First-principles data

Q: What does ωB97X-D3(BJ) give for gaseous AlCl2(hmds) (name: (bis(trimethylsilyl)amido)dichloroaluminium)?
A: The Hirshfeld partial charge on aluminum is 0.51 e, the Hirshfeld net atomic charge on each chlorine is -0.21 e and the Hirshfeld fragment charge, hmds is -0.09 e.